DFT results

Compound, Symmetry, Case, Functional, Result
VNi6In, P4/mmm, "neutral Ni antisite on the vanadium site, cell size N_atoms = 32", DFT-PBEsol, "near-Fermi-level density of states (DOS, window half-width ≈ 0.4 eV) 1.009 states/eV per atom; spin polarization P close to the Fermi level -11.12 %; net magnetic moment of the simulation cell (spin only) 2.066 μ_B; largest atomic spin magnetic moment 0.553 μ_B"
Y3AuZn2, P4/mmm, "neutral vacant Au site, cell size N_atoms = 24", DFT-r2SCAN, "near-Fermi-level density of states (DOS, window half-width ≈ 0.4 eV) 0.734 states/eV per atom"